At the r2SCAN meta-GGA level, IrRuO3 [P-1, triclinic] shows a net moment of 0.00 μB per atom.
At the r2SCAN meta-GGA level, La2NiCoO6 [R-3] shows a shear modulus of 76 GPa and a Young's modulus of 200 GPa.
According to r2SCAN meta-GGA, MnPd4H [Cmmm] has a volume of 12.9 Å³ per atom.
According to r2SCAN+rVV10, Ni2GeTe5 [P63/mmc] has a net moment of 0.00 μB per atom.
According to r2SCAN meta-GGA, MoGe2 [Pnma, orthorhombic] has a bulk modulus of 172 GPa.
At the r2SCAN meta-GGA level, Al5Mn8V11 [Cmmm, orthorhombic] shows an energy of formation of -0.27 eV per atom.
According to r2SCAN meta-GGA, ReMgN3 [P21, monoclinic] has an energy of formation of -0.34 eV per atom.
According to r2SCAN meta-GGA, Ti4YN6 [Cmcm, orthorhombic] has a shear modulus of 159 GPa and a Young's modulus of 391 GPa.